{"formula": "Ta2WN3", "sg": "P-6m2", "case": "V_W^0 center, 24-atom supercell, elemental reference states", "xc": "r2SCAN+SOC", "remark": "doubtful: it includes the strain energy of another functional's geometry", "E_form [eV]": -0.5}
{"formula": "HfPt2NiSi4", "sg": "Pm", "case": "Al_Si center (next to 2 Ni), 1 out of 16", "xc": "r²SCAN", "DOS near E_F (about ±0.4 eV) [states/eV per atom]": 0.340}
{"formula": "Mg6Pd2Zn", "sg": "P-3m1", "xc": "r2SCAN+SOC", "remark": "doubtful: it includes the strain energy of another functional's geometry", "E_form [eV atom⁻¹]": -0.3}
{"formula": "Sr2SnO4", "sg": "P4_2/ncm", "case": "Mn_Sn center, 1 out of 4", "xc": "r²SCAN", "remark": "doubtful", "total spin magnetic moment of the cell [μB]": 3, "maximum site-projected spin moment [μB]": 2.641}
{"formula": "In7Sn2", "sg": "P-31m", "case": "In_i^0 center, calculated in a cell of 27 atoms", "xc": "LDA", "DOS near E_F (about ±0.4 eV) [states/eV per atom]": 0.475}
{"formula": "W2CoPt", "sg": "I4/mmm", "xc": "MACE-MPA-0 (machine-learned potential)", "mean atomic volume [Å3/atom]": 14}
{"formula": "MnNi3Ga2", "sg": "P-3m1", "case": "(10-10) facet, t_film = 7.0 Å", "xc": "HSE06", "maximum site-projected spin moment [μB]": 4.064}
{"formula": "Ag3PSe4", "sg": "P-43n", "case": "Mo_P center, 1 out of 4", "xc": "r²SCAN", "total spin magnetic moment of the cell [μB]": 1, "maximum site-projected spin moment [μB]": 0.824}